DFT results

Within r²SCAN, Sc<sub>2</sub>Au (Pnma, No. 62) is found to have a number of electrons in occupied 3d states per Sc atom of 1.9, a centre of gravity of the occupied Sc 3d states with respect to the Fermi energy of -1.57 eV, a number of electrons in occupied 5d states per Au atom of 9.5 and a centre of gravity of the occupied Au 5d states with respect to the Fermi energy of -5.31 eV.

Within r²SCAN, Sc<sub>8</sub>P<sub>3</sub>Te<sub>4</sub>S (R-3m, No. 166) is found to have a number of electrons in occupied 3d states per Sc atom of 1.9, a centre of gravity of the occupied Sc 3d states with respect to the Fermi energy of -2.94 eV, a number of electrons in occupied 3p states per P atom of 4.1, a centre of gravity of the occupied P 3p states with respect to the Fermi energy of -3.61 eV, a number of electrons in occupied 5s states per Te atom of 1.7 and a centre of gravity of the occupied Te 5s states with respect to the Fermi energy of -12.27 eV.

Within r²SCAN+rVV10, Cs<sub>3</sub>Rb(SeO<sub>3</sub>)<sub>2</sub> (P-3m1, No. 164) is found to have a number of electrons in occupied 5p states per Cs atom of 5.9, an occupied Cs 5p band centre relative to the VBM of -6.82 eV, a number of electrons in occupied 4p states per Rb atom of 5.9, an occupied Rb 4p band centre relative to the VBM of -9.01 eV, a number of electrons in occupied 4p states per Se atom of 2.2 and an occupied Se 4p band centre relative to the VBM of -4.33 eV.

Within r²SCAN, Sc2FeGeSi (C2/m) is found to have a number of electrons in occupied 4p states per Ge atom of 3.2, a centre of gravity of the occupied Ge 4p states with respect to the Fermi energy of -3.40 eV, a number of electrons in occupied 3p states per Si atom of 3.3 and a centre of gravity of the occupied Si 3p states with respect to the Fermi energy of -2.99 eV.

Within r²SCAN+rVV10, K<sub>3</sub>InCl<sub>6</sub> (P2<sub>1</sub>/c, No. 14) is found to have a number of electrons in occupied 3p states per K atom of 6.0, an occupied K 3p band centre relative to the VBM of -11.27 eV, a number of electrons in occupied 5s states per In atom of 0.8, an occupied In 5s band centre relative to the VBM of -5.77 eV, a number of electrons in occupied 5p states per In atom of 1.4 and a number of electrons in occupied 3p states per Cl atom of 5.6.

Within r²SCAN+rVV10, CaB<sub>12</sub>Cl<sub>12</sub> (C2/c, No. 15) is found to have a number of electrons in occupied 2p states per B atom of 2.3, a number of electrons in occupied 3p states per Cl atom of 5.3 and an occupied Cl 3p band centre relative to the VBM of -2.69 eV.

Pd<sub>2</sub>PtTe<sub>2</sub> (Ibam, No. 72) was studied in r²SCAN, where its number of electrons in occupied 4d states per Pd atom equals 9.3, its centre of gravity of the occupied Pd 4d states with respect to the Fermi energy equals -2.97 eV, its number of electrons in occupied 5d states per Pt atom equals 8.9, its centre of gravity of the occupied Pt 5d states with respect to the Fermi energy equals -3.84 eV, its number of electrons in occupied 5s states per Te atom equals 1.8 and its centre of gravity of the occupied Te 5s states with respect to the Fermi energy equals -12.33 eV.

Within r²SCAN, LaAlSe<sub>2</sub> (Pm, No. 6) is found to have a number of electrons in occupied 5d states per La atom of 2.0, a number of electrons in occupied 4f states per La atom of 0.2, an occupied La 4f band centre relative to the VBM of -2.18 eV, a number of electrons in occupied 3p states per Al atom of 1.6, a number of electrons in occupied 4p states per Se atom of 4.5 and an occupied Se 4p band centre relative to the VBM of -3.80 eV.